First-principles data

Si<sub>2</sub>N<sub>2</sub>O, O primary knock-on atom (PKA), sinoite structure, axes c < b < a, bonded to 2 Si, 200-atom cell at 0 K, kicked along [-0.18 0.26 1], 61° from pointing at a bonded neighbour, on a line that passes 1.3 Å from the N atom 2.5 Å ahead, one trajectory after a recoil of 18.8 eV / HSE06 on r2SCAN geometries (remark: not checked against measurements) / trajectory maximum of E<sub>pot</sub> − E<sub>pot</sub>(perfect crystal): 16.26 eV
α-cristobalite SiO<sub>2</sub>(101) surface with 4.9 single silanol groups per nm², band of the Ta-O stretch of OH bonded to Ta (mixed with the bend of OH bonded to Ta; the higher in wavenumber of 2 such; one mode per cell) at the reacting site before the step Ta-O-H* + HfCl4 → Ta-O-HfCl3* + HCl (earlier: TaCl5 binds at O-H and loses Cl as HCl, then H2O replaces the grafted group's Cl with OH, releasing HCl (four times)), 1.6 nm² cell / rev-vdW-DF2 (remark: not checked against measurements) / IR intensity per cell from the dynamic dipole normal to the surface: 51 km/mol
In_5 cluster on a 1T-SnS<sub>2</sub> monolayer, lowest flat-lying form / r2SCAN+rVV10 / shortest In-In bond length in the cluster: 3.55 angstrom / shortest interatomic distance to S in the surface: 2.76 angstrom / Bader net charge on the supported cluster (positive = electron-deficient): 3.02 e / Hirshfeld net spin population N↑ − N↓ of the cluster: 0.0 Bohr magnetons / adhesion energy from a single-point free-cluster reference at the supported geometry (positive if bound): 7.31 eV
Si in Fd-3m, Ta at an Si lattice site, negative Frank partial (vacancy type),, Burgers vector 1/3⟨111⟩, line along ⟨110⟩, fault plane (111), core structure: 5/7 ring, with every atom fourfold, one defect per 15.4 Å of line / r²SCAN (remark: this method missed its lab check) / binding energy to the dislocation (positive = attractive) at a Fermi level 0.15 eV above the VBM: 2.24 eV / binding energy to the dislocation (positive = attractive) at a Fermi level 0.54 eV above the VBM: 2.12 eV
bare GaSb(110), etch step *SbH2 + *SbH → *Sb + SbH3(g) (SbH3 forming from SbH2 and a neighbouring SbH; once the site has reacted with 3 HCl), 1.58 nm² cell / HSE06-D3(BJ)//r2SCAN+rVV10 (remark: its k-points omit Γ, so the gap may be too wide; the initial surface may have a lower form) / calculated initial thin-slab band gap including surface states: 1.66 eV / highest occupied level of the slab relative to the vacuum level before reaction: -5.78 eV / E<sub>LUMO</sub> (slab, before reaction, vs. vacuum): -4.12 eV
wurtzite AlN in P63mc, Ca on Al's site next to Zr on Al's site, charge -1, spin 1/2, about Cs symmetry, nucleus: N with 4 Al at 1.92 to 1.95 Å and 1 Zr at 2.73 Å, 2.73 Å from the atom with the most spin / PBEsol on HSE06 geometries (remark: rough, as it's sensitive to the k-mesh) / isotropic hyperfine parameter A<sub>iso</sub> of ¹⁴N: 6.05 MHz / ¹⁴N anisotropic hyperfine constant b (A∥ = a + 2b): 0.67 MHz
Zr_Al defect 4.2 Å beneath the Al/Ru-terminated (110) surface of RuAl / rev-vdW-DF2 (remark: this method missed its lab check on pure metals) / E<sub>f</sub>(Zr_Al) with respect to solid Zr and Al: -0.10 eV
Ga<sub>2</sub>O<sub>3</sub> with an amorphous structure, Ga atom (bonded to 4 O; 3.68 Å from the defect) at interstitial H (charge -1; as H on metal; nearest metals Ga at 1.6 Å, Ga at 1.8 Å, Ga at 2.8 Å, Ga at 2.8 Å and Ga at 3.0 Å) / LAK on r2SCAN geometries (remark: such values missed their lab check; a learned potential made the glass; usually not the lowest form at this charge; includes a lasting rearrangement of the glass; the sign means little, as η is near 1) / ⁷¹Ga C_Q: 22.7 MHz